compound & case & theory & remark & core-level N 1s binding-energy shift (relative to N bonded to H and 2 C in gaseous HNMe2) [eV] \\
\hline
SiO$_2$ (amorphous, 4.1 surface OH per nm²) & N atom (in C2H8N, which has no bond to the surface; bonded to 2 H and 2 C; donating 2 H bonds to O) of reacted HNMe2 (turned into C2H8N (with H from the slab, with no bond to the surface)), adsorbed at a surface density of 0.69 × 10¹⁴ per cm² & PBEsol ΔSCF on r2SCAN+rVV10 geometries & not checked against measurements; one small patch, and a learned potential made the glass; the surface is metastable, as it has a lower form; other products may be lower & 1.98 \\